Computed values

According to PBE0-D3(BJ), the gas-phase reaction Zr(NHiPr)(NMe2)3 → Zr(NH2)(NMe2)3 + propene has a magnitude of the imaginary frequency at the transition state of 940 cm-1, a d(C-H) of the breaking bond in the transition state of 1.721 Å, a d(N-C) of the breaking bond in the transition state of 1.536 Å and a forming N-H bond length in the transition state of 1.148 Å. At the r2SCAN meta-GGA level, an O atom (bonded to 1 Ga and 3 Zn; 2.77 Å from the defect) at an O vacancy holding one H (charge +1; as H on metal; the missing O was bonded to 1 In, 1 Ga and 1 Zn; nearest metals Ga at 1.5 Å, Zn at 2.4 Å, In at 3.3 Å, Zn at 3.4 Å and Zn at 3.4 Å) in amorphous InGaZnO4 of low density (5.24 g/cm³) (remark: not checked against measurements; a learned potential made the glass; without the cell's charged background, about 0.2 eV higher per unit of positive charge; with the core hole its sign may differ) shows an O 1s BE shift (initial state only) vs. mean O BE of the defect-free film of 0.45 eV and an O 1s binding energy shift in the initial-state approximation, relative to the same atom without the defect of 0.34 eV. At the r2SCAN+rVV10 level, a free-standing (001) film of 6 cation layers cut from polar orthorhombic (Pca21) HfO2 (polar axis c, 1×2 cell, with 2 × (OH⁻ added on the positive face and H⁺ added on the negative face), doped with 1 Zr for Hf per 52 Å² cell, dopants in the middle layers) (remark: not checked against measurements; sensitive to the arrangement of H; the k-mesh can miss a band edge) shows an ionization potential (IP) on the positive-polarization side of 6.92 eV, an IP (P⁻ surface) of 5.83 eV, an electron affinity (positive polarization face) of 2.73 eV, an electron affinity E_vac − EC on the side with negative bound polarization charge of 1.64 eV and a computed band gap Eg (counting any surface states) of 4.2 eV. At the HSE06 + transition-state theory with r2SCAN prefactors level, an O vacancy in amorphous In-Ga oxide (In:Ga = 1:2) (180-atom sample no. 7) (remark: a learned potential made the glass; not checked against measurements) shows a lg(D / cm² s⁻¹) at 100 °C for q = +2 of -27.5, a lg(D / cm² s⁻¹) at 200 °C for q = +2 of -21.9, a lg(D / cm² s⁻¹) at 300 °C for q = +2 of -18.3 and a lg(D / cm² s⁻¹) at 400 °C for q = +2 of -15.7.